Simulation summary

At the r²SCAN level, BiIr4S8 in C2/m shows an elastic constant C11 of 201 GPa, an elastic constant C12 of 83.3 GPa, an elastic constant C13 of 73.6 GPa, an elastic constant C22 of 236 GPa, an elastic constant C23 of 68.0 GPa and an elastic constant C33 of 234 GPa.

At the r²SCAN level, KGdP4O12 in P21 shows an elastic constant C44 of 30.6 GPa, an elastic constant C55 of 52.8 GPa, an elastic constant C66 of 42.1 GPa, an elastic constant C15 of -7.9 GPa, an elastic constant C25 of -12.5 GPa and an elastic constant C35 of 1.7 GPa.

At the r²SCAN level, Fe4NiAl5 in Pmmm shows an elastic constant C11 of 267 GPa, an elastic constant C12 of 90.3 GPa, an elastic constant C13 of 98.4 GPa, an elastic constant C22 of 155 GPa, an elastic constant C23 of 105 GPa and an elastic constant C33 of 114 GPa.

At the r²SCAN level, La3AgO6 in P2/m shows an elastic constant C44 of 14.5 GPa, an elastic constant C55 of 72.5 GPa, an elastic constant C66 of 48.7 GPa, an elastic constant C15 of -12.0 GPa, an elastic constant C25 of -10.4 GPa and an elastic constant C35 of -30.5 GPa.